Computed values

## beryllium cadmium zinc selenide Be<sub>2</sub>CdZnSe<sub>4</sub> in #160
PBEsol results
hole mass (harmonic mean over directions): 0.412 m_e
shear modulus (Hill average): 30.63 GPa
Young's modulus (Hill average): 79.42 GPa
elastic constant C11: 103.9 GPa
elastic constant C12: 40.43 GPa

## CsCl-type CoSi in #221
PBEsol+DMFT results
largest lasting moment of a d shell in the paramagnet: 0.269 μB
largest instantaneous moment of a d shell: 1.315 μB
mass enhancement of the quasiparticles: 1.454

## Mo-Ru-Al compound Mo<sub>2</sub>Ru<sub>3</sub>Al in #65
SevenNet-l3i5 (machine-learned potential) results
shear modulus (Hill average): 41.43 GPa
Young's modulus (Hill average): 117.4 GPa
Poisson's ratio (Hill average): 0.417
longitudinal speed of sound in a polycrystal: 5.435 km/s
transverse speed of sound in a polycrystal: 2.055 km/s
elastic Debye temperature: 283.2 K

## Mo-Ru-Ni compound MoRu<sub>2</sub>Ni<sub>2</sub> in #107, sheared by +4.5% between the [001] and [110] axes
WC results
computed band gap: 0.00 eV

## WZrS2Se2 in P3m1, +0.8% biaxial strain in the (0001) plane
r2SCAN+rVV10 results
lowest optical phonon at the zone centre (negative if imaginary): 21.16 cm⁻¹

## Zn-In-Al compound ZnInAl<sub>3</sub> in #8
HSE06 results
density of states within about 0.4 eV of the Fermi level: 0.348 states/eV per atom

## InAl<sub>6</sub>Sb<sub>3</sub>As<sub>4</sub> in #12, under 8 GPa pressure
vdW-DF-cx results
density of states within about 0.4 eV of the Fermi level: 0.342 states/eV per atom

## Mo4W5 in P-3m1
AM05 results
volume: 15.5 Å³ per atom

## In<sub>4</sub>Al<sub>2</sub>As<sub>3</sub>Bi<sub>3</sub> in #156
PET-OMat-S (machine-learned potential) results
lowest optical phonon at the zone centre (negative if imaginary): 13.48 cm⁻¹

## ZrSe2Br2 in C2/m, -3.6% biaxial strain in the (001) plane
MACE-MPA-0+D3(BJ) (machine-learned potential) results
remark: doubtful: it relaxed to a cell whose proportions differ from the given one's by over 8%
energy relative to the unstrained cell: 19.57 meV/atom
mean in-plane stress, positive in tension: -3.311 GPa

## MgCdZnTeO6 in R3
r2SCAN+D3(BJ)-ATM results
volume: 11.2 Å³ per atom

## Mn-In compound MnIn in #191
SevenNet-0 (machine-learned potential) results
formation energy: 0.16 eV per atom